Simulation summary

With DFT (r2SCAN), we obtain for Sc6AsSe5 (space group C2/m) a coherence length without defects of 1257 nm, a London penetration depth without defects in r2SCAN of 63 nm, a product of λ and the phonons' mean square energy in r2SCAN of 156 meV² and a logarithmic mean energy of the phonons that couple in r2SCAN of 17.5 meV.